{"formula": "Ca4Mg[B4O6(OH)6](CO3)2", "sg": "C2/m", "case": "(110) surface, ending in O over H", "xc": "r²SCAN+rVV10", "offset of occupied surface levels above the VB edge [eV]": 0.59, "onset of empty surface states below the bulk CB edge [eV]": 0.48, "isotropic part of the surface stress tensor (positive for tension) [N/m]": 0.5}
{"formula": "(001) C6H6CdN8O4 surface", "sg": "C2/c", "case": "outermost layer O (out of CO2N2), subsurface CON2 (out of CO2N2), H, CNH, NH, CdC2, NH, CNH, H and CO2N2", "xc": "r²SCAN+rVV10", "offset of occupied surface levels above the VB edge [eV]": 0.70, "isotropic part of the surface stress tensor (positive for tension) [N/m]": -0.2}
{"formula": "(0001) BaO24P6Zr4 surface", "sg": "R-3", "case": "outermost layer Zr, subsurface 3 O", "xc": "DFT-r2SCAN", "offset of occupied surface levels above the VB edge [eV]": 0.37, "isotropic part of the surface stress tensor (positive for tension) [N/m]": -1.6}
{"formula": "(100) ordered inverse spinel magnesium gallate surface", "sg": "P4122", "case": "outermost layer a half layer of Ga2O4, subsurface MgGa3O4", "xc": "DFT-r2SCAN", "offset of occupied surface levels above the VB edge [eV]": 0.76, "isotropic part of the surface stress tensor (positive for tension) [N/m]": -0.8}
{"formula": "(10-11) Bi2CaO6 surface", "sg": "P-31m", "case": "outermost layer O, subsurface O and Bi", "xc": "DFT-r2SCAN", "offset of occupied surface levels above the VB edge [eV]": 0.47, "isotropic part of the surface stress tensor (positive for tension) [N/m]": 0.9}
{"formula": "(331) fluorite-type cobalt fluoride surface", "case": "outermost layer a half layer of F, subsurface a half layer of Co, a half layer of F and F", "xc": "r²SCAN+U", "offset of occupied surface levels above the VB edge [eV]": 0.13, "onset of empty surface states below the bulk CB edge [eV]": 0.41, "isotropic part of the surface stress tensor (positive for tension) [N/m]": 2.2}
{"formula": "AgIn5Te8", "sg": "P-42m", "case": "(103) surface, ending in 2 Te over In", "xc": "r²SCAN+rVV10", "offset of occupied surface levels above the VB edge [eV]": 0.28, "isotropic part of the surface stress tensor (positive for tension) [N/m]": 0.2}
{"formula": "Dy3InS6", "sg": "Pnnm", "case": "(010) surface, ending in Dy over S and S", "xc": "DFT-r2SCAN", "remark": "4f levels left out", "offset of occupied surface levels above the VB edge [eV]": 0.70, "isotropic part of the surface stress tensor (positive for tension) [N/m]": 0.4}
{"formula": "(101) Te4V surface", "sg": "P4/mcc", "case": "outermost layer Te, subsurface Te and V", "xc": "r²SCAN+rVV10", "offset of occupied surface levels above the VB edge [eV]": 0.11, "isotropic part of the surface stress tensor (positive for tension) [N/m]": 0.3}
{"formula": "(01-12) CoCr3Mg2S8 surface", "sg": "R-3m", "case": "outermost layer a half layer of Cr, subsurface 2 S", "xc": "DFT-r2SCAN", "offset of occupied surface levels above the VB edge [eV]": 0.62, "isotropic part of the surface stress tensor (positive for tension) [N/m]": 1.4}
{"formula": "(10-11) Al2C3N6 surface", "sg": "R-3c", "case": "outermost layer N, subsurface CN", "xc": "DFT-r2SCAN", "offset of occupied surface levels above the VB edge [eV]": 1.00, "isotropic part of the surface stress tensor (positive for tension) [N/m]": 0.8}
{"formula": "(021) MnO8Sc2Te surface", "sg": "Cmmm", "case": "outermost layer a half layer of O, subsurface a half layer of TeO2, a half layer of O and Sc", "xc": "r²SCAN+U", "offset of occupied surface levels above the VB edge [eV]": 0.10, "isotropic part of the surface stress tensor (positive for tension) [N/m]": 0.7}
{"formula": "(110) FeKNa2O3 surface", "sg": "Pnma", "case": "outermost layer KFeO, subsurface Na4O4", "xc": "r²SCAN+U", "offset of occupied surface levels above the VB edge [eV]": 0.39, "onset of empty surface states below the bulk CB edge [eV]": 1.57, "isotropic part of the surface stress tensor (positive for tension) [N/m]": 0.1}
{"formula": "(210) Cs2F6RbY surface", "sg": "Fm-3m", "case": "outermost layer F, subsurface RbYF2 and, on the other side, outermost layer F, subsurface 2 Cs", "xc": "DFT-r2SCAN", "offset of occupied surface levels above the VB edge [eV]": 1.23, "isotropic part of the mean tensile surface stress [N/m]": 0.2}
{"formula": "byströmite (magnesium antimonate)", "case": "(110) face, outermost layer 3 O, subsurface Mg2Sb4O6", "xc": "DFT-r2SCAN", "offset of occupied surface levels above the VB edge [eV]": 0.81, "onset of empty surface states below the bulk CB edge [eV]": 0.24, "isotropic part of the surface stress tensor (positive for tension) [N/m]": 0.3}
{"formula": "Ag3TaTe2Se2", "sg": "Cmm2", "case": "(100) surface, ending in Te over half a plane of Ag and AgTaSe2", "xc": "r²SCAN+rVV10", "offset of occupied surface levels above the VB edge [eV]": 0.14, "isotropic part of the surface stress tensor (positive for tension) [N/m]": 0.0}
{"formula": "(11-20) Ge3La4S12 surface", "sg": "R3c", "case": "outermost layer S (out of LaS2), subsurface LaS (out of LaS2) and GeS", "xc": "DFT-r2SCAN", "offset of occupied surface levels above the VB edge [eV]": 0.40, "isotropic part of the surface stress tensor (positive for tension) [N/m]": 1.2}
{"formula": "(011) BaMnO7P2 surface", "sg": "P21/c", "case": "outermost layer Ba, subsurface O, Mn and O", "xc": "r²SCAN+U", "offset of occupied surface levels above the VB edge [eV]": 0.18, "onset of empty surface states below the bulk CB edge [eV]": 0.52, "isotropic part of the surface stress tensor (positive for tension) [N/m]": 0.1}
{"formula": "KBrO4", "sg": "Pnma", "case": "(100) surface, ending in O (out of 3 O) over Br, 2 O (out of 3 O), K, O, O, K and 3 O", "xc": "DFT-r2SCAN", "offset of occupied surface levels above the VB edge [eV]": 0.61, "isotropic part of the surface stress tensor (positive for tension) [N/m]": 0.2}
{"formula": "(100) AsBaKO4 surface", "sg": "Pnma", "case": "outermost layer K, subsurface O, 2 O, As and BaO", "xc": "DFT-r2SCAN", "offset of occupied surface levels above the VB edge [eV]": 0.76, "onset of empty surface states below the bulk CB edge [eV]": 0.14, "isotropic part of the surface stress tensor (positive for tension) [N/m]": 0.2}
{"formula": "(331) Ga2In6O8Pt surface", "sg": "Fm-3m", "case": "outermost layer In2O (out of In3GaO), subsurface a half layer of O, 2 O, InGa (out of In3GaO) and Pt", "xc": "DFT-r2SCAN", "offset of occupied surface levels above the VB edge [eV]": 0.41, "isotropic part of the surface stress tensor (positive for tension) [N/m]": 0.5}
{"formula": "(10-17) Ba2La2NiO12Te2 surface", "sg": "R-3", "case": "outermost layer a half layer of O, subsurface O", "xc": "r²SCAN+U", "offset of occupied surface levels above the VB edge [eV]": 0.48, "onset of empty surface states below the bulk CB edge [eV]": 0.67, "isotropic part of the surface stress tensor (positive for tension) [N/m]": 1.2}
{"formula": "(110) MnO6Si2Zn surface", "sg": "C2/c", "case": "outermost layer O, subsurface Mn", "xc": "r²SCAN+U", "offset of occupied surface levels above the VB edge [eV]": 0.13, "isotropic part of the surface stress tensor (positive for tension) [N/m]": 2.1}
{"formula": "Sr3Si4P6", "sg": "P21/m", "case": "(10-1) surface, ending in SrSi over 2 P", "xc": "DFT-r2SCAN", "offset of occupied surface levels above the VB edge [eV]": 0.12, "isotropic part of the surface stress tensor (positive for tension) [N/m]": 0.3}
{"formula": "(001) strontium hypophosphite surface", "sg": "C2/c", "case": "outermost layer HO, subsurface O", "xc": "r²SCAN+rVV10", "offset of occupied surface levels above the VB edge [eV]": 0.21, "isotropic part of the surface stress tensor (positive for tension) [N/m]": 0.4}
{"formula": "(101) orthorhombic antimony sulfide surface", "case": "outermost layer S, subsurface S", "xc": "r²SCAN+rVV10", "offset of occupied surface levels above the VB edge [eV]": 0.14, "isotropic part of the surface stress tensor (positive for tension) [N/m]": 0.2}
{"formula": "(010) LaMgO6SrTa surface", "sg": "Pc", "case": "outermost layer 2 O, subsurface SrMgTaO", "xc": "DFT-r2SCAN", "offset of occupied surface levels above the VB edge [eV]": 0.67, "isotropic part of the surface stress tensor (positive for tension) [N/m]": 0.8}
{"formula": "(010) rubidium dihydrogen phosphite surface", "sg": "P21/c", "case": "outermost layer a half layer of H, subsurface O (out of H2O), RbO, P, O, 2 H (out of H2O), O, a half layer of H and RbO", "xc": "DFT-r2SCAN", "offset of occupied surface levels above the VB edge [eV]": 0.46, "isotropic part of the surface stress tensor (positive for tension) [N/m]": 0.1}
{"formula": "beta-K2SO4-type rubidium tetrachlorocobaltate(II)", "case": "(101) face, outermost layer 2 Cl, subsurface Rb", "xc": "r²SCAN+U+rVV10", "offset of occupied surface levels above the VB edge [eV]": 0.52, "onset of empty surface states below the bulk CB edge [eV]": 0.15, "isotropic part of the surface stress tensor (positive for tension) [N/m]": 0.0}
{"formula": "La3AuSiS7", "sg": "P63", "case": "(11-20) surface, ending in La over S, La and 2 S", "xc": "DFT-r2SCAN", "offset of occupied surface levels above the VB edge [eV]": 0.52, "onset of empty surface states below the bulk CB edge [eV]": 0.34, "isotropic part of the surface stress tensor (positive for tension) [N/m]": 0.6}
{"formula": "(110) olivine-type magnesium thioaluminate surface", "case": "outermost layer AlS4, subsurface Mg", "xc": "DFT-r2SCAN", "offset of occupied surface levels above the VB edge [eV]": 1.28, "isotropic part of the surface stress tensor (positive for tension) [N/m]": -0.4}
{"formula": "(130) Bi2Cs2Pd surface", "sg": "Cmcm", "case": "outermost layer Cs, subsurface a half layer of Bi and Cs", "xc": "r²SCAN+rVV10", "offset of occupied surface levels above the VB edge [eV]": 0.11, "isotropic part of the surface stress tensor (positive for tension) [N/m]": 0.2}